First-principles data

r²SCAN gives GaAsO₄ [I4₁md] a vibrational free energy F_vib at T = 50 K of 80 meV atom⁻¹, a vibrational free energy F_vib at T = 100 K of 80 meV atom⁻¹, a vibrational free energy F_vib at T = 200 K of 74 meV atom⁻¹, a vibrational free energy F_vib at T = 298 K of 62 meV atom⁻¹, a vibrational free energy F_vib at T = 600 K of -8 meV atom⁻¹ and a vibrational free energy F_vib at T = 1000 K of -155 meV atom⁻¹.

r2SCAN+rVV10 gives Cu2Ga2Te3S [C2] a minimum Cu–S interatomic distance of 2.27 Å, a minimum Ga–S interatomic distance of 2.34 Å and a minimum Cu–Te interatomic distance of 2.55 Å.

HSE06 + SOC gives holes in CaSn2O5 [P-1] an absolute Seebeck coefficient S(T = 900 K) at doping level N = 1e+18 cm⁻³ of 845 μV K⁻¹, an absolute Seebeck coefficient S(T = 900 K) at doping level N = 1e+19 cm⁻³ of 647 μV K⁻¹, an absolute Seebeck coefficient S(T = 900 K) at doping level N = 1e+20 cm⁻³ of 449 μV K⁻¹ and an absolute Seebeck coefficient S(T = 900 K) at doping level N = 1e+21 cm⁻³ of 250 μV K⁻¹.

r2SCAN + SOC predicts that holes in the valence band of CaTi(PO₄)₂ [C2/m] has a peak τ-scaled power factor σS²/τ at 300 K of 17 ×10¹⁰ W/(m K² s), a peak τ-scaled power factor σS²/τ at 600 K of 27 ×10¹⁰ W/(m K² s) and a peak τ-scaled power factor σS²/τ at 900 K of 32 ×10¹⁰ W/(m K² s).